DFT results

Li2SrSiS4 in I-42m was studied in AFQMC on cohesion (with the RPA's size correction), where its auxiliary-field QMC cohesive energy E$_{coh}$ equals 4.34 eV atom⁻¹ and its correlation share of E$_{coh}$ equals 32 %.